Calculated properties

## monoclinic CuF$_{2}$
r²SCAN results
energy required to separate the solid into free neutral atoms: 3.69 eV atom⁻¹
experimental value: cohesive energy = 3.55 eV per atom (heats of formation)

## rock-salt CaSe (space group Fm$\bar{3}$m, No. 225)
rev-vdW-DF2 results
ν$_{TO}$(Γ): 182 cm-1
experimental value: zone-centre TO phonon = 168 cm⁻¹